Formula & Space group & Case & Theory & Remark & Result \\
\hline
Si-I & - & Zn–N complex (ZnSi–NSi), charge 0, spin 1/2, about Cs symmetry, nucleus: Si with 3 Si at 2.33 to 2.36 Å and 1 Zn at 2.39 Å, 3.87 Å from the atom with the most spin & r²SCAN on HSE06 geometries & - & N↑ − N↓ in the atom's Voronoi cell 0.005 electrons \\
alpha-quartz SiO2 & - & C substitutional on Si (CSi), charge +1, spin 1/2, about C1 symmetry, nucleus: Si with 4 O at 1.61 to 1.62 Å, 4.18 Å from the atom with the most spin & DD-PBE0 on HSE06 geometries & - & N↑ − N↓ in the atom's Voronoi cell 0.000 electrons \\
4H-SiC & P63mc & B on C's site next to interstitial H, 4H polytype, charge -1, spin 1/2, on the quasi-cubic site of C, about Cs symmetry, nucleus: C with 4 Si at 1.87 to 1.89 Å, 3.4 Å from the atom with the most spin, mean of 2 alike & r²SCAN on HSE06 geometries & this charge is never the stable one & N↑ − N↓ in the atom's Voronoi cell 0.008 electrons \\
m-HfO2 & - & Mg substitutional on Hf (MgHf), charge -1, spin 1/2, about C1 symmetry, nucleus: Hf with 7 O at 2.04 to 2.23 Å, 2.23 Å from the atom with the most spin & r²SCAN on HSE06 geometries & this charge is never the stable one & N↑ − N↓ in the atom's Voronoi cell -0.012 electrons \\
β-Si3N4 & P63/m & Pt interstitial (Pt_i), charge -1, spin 1/2, about C3h symmetry, nucleus: Si with 4 N at 1.76 to 1.78 Å, 2.58 Å from the atom with the most spin, mean of 3 alike & hybrid DFT (HSE06) & this charge is never the stable one & N↑ − N↓ in the atom's Voronoi cell 0.032 electrons; local s-channel spin population (PAW-sphere projection) -0.001 electrons; spin-up minus spin-down p occupation in the atom's PAW sphere 0.005 electrons; d-orbital spin population in the atom's PAW sphere 0.006 electrons \\